DFT results

crystal, space group, system, theory, remark, result
Al1 Re1 Sn1, I4mm, -, PBEsol, doubtful: the gap is so narrow that the bands may be inverted, hole effective mass (harmonic mean over directions) 0.626 mₑ
Al2 In1 N4 Y1, I-4, +1.5% biaxial strain in the (001) plane, LDA, -, strain energy 1.673 meV per atom; mean in-plane stress (negative in compression) 1.330 GPa
Au1 Cu1 K2 Te2, P-6m2, -, r²SCAN, -, softest optical mode frequency at q = 0 (negative if unstable) 30.74 cm^-1
Al1 Hf1 Se1, P4/nmm, -, r²SCAN, -, average volume per atom 19.3 Å³ per atom
ordered Ge0.6875Sn0.3125, P3m1, -, r²SCAN, -, electronic density of states near the Fermi level (within about 0.4 eV) 0.130 states/eV per atom
ScGaAlN3, I4mm, +4.5% biaxial strain in the (110) plane, HSE06, -, cell parameter a 3.072 angstrom; c-axis lattice parameter 13.18 angstrom; mass density 4.920 g/cc; avg. NN distance rNN 2.053 angstrom; minimum distance from Sc to its nearest neighbors 2.091 angstrom; longest Sc bond length in the first coordination shell 2.303 angstrom
Al3 As5 Ga1 Tl1, Imm2, -, r²SCAN, -, formation energy from the elements -0.44 eV atom⁻¹
Bi1 Ge1 Se3, R-3, -, r2SCAN+rVV10, doubtful: it includes the strain energy of another functional's geometry, formation energy from the elements -0.38 eV atom⁻¹